amorphous InGaZnO4 (a-InGaZnO4), O atom (bonded to 1 In, 1 Ga and 1 Zn; 3.47 Å from the defect) at interstitial H (charge -1; as a hydroxyl; nearest metals Zn at 2.4 Å, Zn at 2.6 Å, In at 2.8 Å, In at 2.8 Å and In at 2.9 Å) / r²SCAN (remark: such values missed their lab check; a learned potential made the glass; it may ionize in a larger cell; metals trap two of the electrons, and in HSE06 such forms are almost never as stable as charge +1) / ¹⁷O C_Q 5.20 MHz / η (EFG) 0.89